Simulation summary

Formula, Space group, System, Theory, Remark, Result
trigonal TiSTe, "P3m1, no. 156", "2D slab, 3 layers", PBE, -, mean density of states in a window of roughly ±0.2 eV centred on E_F 0.418 states/eV per atom
Ta2AsP, Imm2, "(010) surface, 5.0 Å film", optB88-vdW, -, mean density of states in a window of roughly ±0.2 eV centred on E_F 0.878 states/eV per atom
tetragonal Mn2ZnAl, "P4/mmm, no. 123", "(1 1 0) slab, 5.8 Å film", PBE, -, mean density of states in a window of roughly ±0.2 eV centred on E_F 0.737 states/eV per atom; spin polarization P close to the Fermi level -18.77 %; maximum local spin moment 3.308 μB
VCoSi, -, "(110)-oriented film, about 12 Å thick (on the ordered crystal's own axes), with Ga for the outermost Si", LDA, -, mean density of states in a window of roughly ±0.2 eV centred on E_F 0.633 states/eV per atom; maximum local spin moment 0.000 μB
hexagonal NbSe2, "P63/mmc, no. 194", -, vdW-DF-cx, -, mean density of states in a window of roughly ±0.2 eV centred on E_F 0.921 states/eV per atom
orthorhombic Fe2CoNi, "Imm2, no. 44", "(1 0 0) slab, 3.7 Å film", r2SCAN, -, mean density of states in a window of roughly ±0.2 eV centred on E_F 0.670 states/eV per atom; spin polarization P close to the Fermi level -68.28 %; maximum local spin moment 3.143 μB
cubic HfOs, "Pm-3m, no. 221", "(1 1 0) slab, 6.8 Å film", PBEsol, -, mean density of states in a window of roughly ±0.2 eV centred on E_F 0.855 states/eV per atom
ZrNb2CN2, Immm, "(010) surface, 4.5 Å film", PBEsol, -, mean density of states in a window of roughly ±0.2 eV centred on E_F 0.477 states/eV per atom
W, -, "(001)-oriented film, about 14 Å thick, with Mo for the outermost W", PBEsol, -, mean density of states in a window of roughly ±0.2 eV centred on E_F 0.678 states/eV per atom
epsilon-Ti2N, "P42/mnm, no. 136", "(0 0 1) slab, 7.5 Å film", LDA, -, mean density of states in a window of roughly ±0.2 eV centred on E_F 0.890 states/eV per atom
monoclinic WIrO4, "P21/c, no. 14", "(0 0 1) slab, 5.2 Å film", PBE, -, mean density of states in a window of roughly ±0.2 eV centred on E_F 0.576 states/eV per atom
orthorhombic CuSn4, "Ccce, no. 68", "(1 1 0) slab, 11.4 Å film", AM05, -, mean density of states in a window of roughly ±0.2 eV centred on E_F 0.460 states/eV per atom
trigonal NbSiC2, "P3m1, no. 156", -, PBEsol, -, mean density of states in a window of roughly ±0.2 eV centred on E_F 0.596 states/eV per atom; mean carrier speed at the Fermi energy 2.994 10⁵ m/s
cubic MgAg2La, "Fm-3m, no. 225", -, PBEsol, -, mean density of states in a window of roughly ±0.2 eV centred on E_F 0.883 states/eV per atom; mean carrier speed at the Fermi energy 4.170 10⁵ m/s
TiVO4, P-421m, "(100) surface, 6.8 Å film", r2SCAN, doubtful, mean density of states in a window of roughly ±0.2 eV centred on E_F 0.216 states/eV per atom; spin polarization P close to the Fermi level 99.10 %
orthorhombic Co2Pd, "Immm, no. 71", -, PBEsol, -, mean density of states in a window of roughly ±0.2 eV centred on E_F 1.109 states/eV per atom; mean carrier speed at the Fermi energy 2.879 10⁵ m/s; spin polarization P close to the Fermi level -75.96 %; maximum local spin moment 1.757 μB
rhombohedral AlTaCSi, "R3m, no. 160", "(11-20) slab, 9.1 Å film", PBEsol, -, mean density of states in a window of roughly ±0.2 eV centred on E_F 0.331 states/eV per atom
Rb2SbCl6, -, "(111)-oriented film, about 12 Å thick", r2SCAN+D3(BJ), -, mean density of states in a window of roughly ±0.2 eV centred on E_F 0.377 states/eV per atom
trigonal In2GaSeS3, "P3m1, no. 156", -, PBEsol+D3(BJ), -, mean density of states in a window of roughly ±0.2 eV centred on E_F 0.410 states/eV per atom
AgP2VSe6, C2, -, rev-vdW-DF2, doubtful: the cell's symmetry or starting geometry may have kept it from a lower structure, mean density of states in a window of roughly ±0.2 eV centred on E_F 0.495 states/eV per atom; spin polarization P close to the Fermi level 99.93 %
Co, Fm-3m, "(110) surface, 12.2 Å film", PBE, doubtful, mean density of states in a window of roughly ±0.2 eV centred on E_F 2.641 states/eV per atom
Pb3CSe, P3m1, "sheet, 2 layers", PBE, -, mean density of states in a window of roughly ±0.2 eV centred on E_F 0.412 states/eV per atom
orthorhombic CoWP, "Pnma, no. 62", "(0 0 1) slab, 10.0 Å film", r2SCAN, -, mean density of states in a window of roughly ±0.2 eV centred on E_F 0.564 states/eV per atom
L10 CoPt, "P4/mmm, no. 123", "(1 1 0) slab, 5.7 Å film", r2SCAN, -, mean density of states in a window of roughly ±0.2 eV centred on E_F 0.949 states/eV per atom; spin polarization P close to the Fermi level -71.66 %; maximum local spin moment 2.285 μB